Computed values

- yttrium sesquiselenide (R3̄): hybrid DFT (HSE06) theoretical minimum direct energy gap 3.147 eV